1. Fe-Ru-Sn compound FeRu2Sn3 (No. 74): r2SCAN meta-GGA (remark: doubtful: it includes the strain energy of another functional's geometry) energy of mixing ΔE_mix (reference states: FeSn and RuSn, both in space group P6/mmm) -133.0 meV per atom